Computed values

With LDA, we obtain for a nanosheet of monoclinic WMo2S6 (space group Cm) (2 ML) (remark: doubtful) an electron affinity of 4.63 eV.

Calculations on hexagonal Y2RuIn3 (space group P6_3/mmc) with PET-MAD-S 1.6 (machine-learned potential) yield a volume of 22.3 Å³ per atom.

Calculations on NiCu2Al2 (space group R3m) with PBEsol yield a density of states within about 0.4 eV of the Fermi level of 0.499 states/eV per atom.

Calculations on a (001) slab of orthorhombic RbAuCdS2 (space group Pcca) (thickness t = 13.9 Å) with PET-MAD-S 1.6 (machine-learned potential) yield a surface energy of 0.58 J/m².

With HSE06, we obtain for a neutral missing Ti atom (v_Ti) in cubic Ti2MoCu (space group Fm-3m) (calculated in a cell of 32 atoms) a density of states within about 0.4 eV of the Fermi level of 0.577 states/eV per atom.

With r2SCAN, we obtain for a neutral missing In atom (v_In) (site 3 of 4) in monoclinic In4Ga3AlAs8 (space group Pm) (calculated in a cell of 32 atoms) a net spin moment of the cell of 0.926 μB and a largest spin moment on one atom of 0.333 μB.

Calculations on a neutral missing C atom (v_C) (next to 1 Nb, 4 Ta and 1 Ti) in tetragonal TiTa2NbC4 (space group P4/mmm) (32-site supercell, all Δμ = 0 relative to the elemental phases) with r2SCAN yield a defect formation energy of 1.06 eV.

Calculations on a neutral Sr-on-La antisite defect (Sr_La) (site 3 of 3) in orthorhombic SrLa3Ti4O12 (space group Pmm2) (40-site supercell, all Δμ = 0 relative to the elemental phases) with HSE06 (remark: doubtful: it includes the strain energy of another functional's geometry) yield a defect formation energy of -0.23 eV.

With HSE06, we obtain for monoclinic MgCdTe2 (space group Cm) a lattice constant a of 15.28 Å, a lattice constant b of 4.612 Å, a lattice constant c of 7.963 Å, a density of 4.712 g/cm³, a mean distance to the nearest neighbour of 2.808 Å and a β of the conventional cell of 100.1 °.

Calculations on orthorhombic SrAu2SiSe4 (space group I222) with PBEsol+D3 (remark: doubtful: it includes the strain energy of another functional's geometry) yield an energy of formation of -0.63 eV per atom.

With B3PW91, we obtain for a Te dopant on a Bi site (Te_Bi) in monoclinic Bi2Se3O10 (space group C2/c) (1 out of 4) a computed widest gap near the Fermi level of 2.553 eV, a computed gap between filled and empty levels of 2.553 eV, a net spin moment of the cell of 1 μB and a largest spin moment on one atom of 0.443 μB.

Calculations on hexagonal Y2Ir6Al3B (space group P-6m2) with PBEsol (remark: doubtful: the cell and its end members may not have kept one structure) yield an energy of mixing from YIr3B2 and YIr3Al2 in the P6/mmm structure of 74.15 meV/atom.

Calculations on monoclinic Cs2Cu2CrTe4 (space group C2/m) with HSE06 yield a volume of 30.6 Å³ per atom.

Calculations on a Ge dopant on a P site (Ge_P) in rhombohedral Ag3PO4 (space group R3c) (1 out of 8) with HSE06 (remark: doubtful: it includes the strain energy of another functional's geometry) yield a substitution energy of 4.93 eV.

Calculations on Zr6InC (space group R-3) with HSE06 (remark: doubtful: it includes the strain energy of another functional's geometry) yield an energy of formation of -0.36 eV per atom.

Calculations on a (0001) slab of rhombohedral MgCoO3 (space group R-3) (thickness t = 9.0 Å) with PBEsol+SOC yield a net moment of 0.20 μB per atom.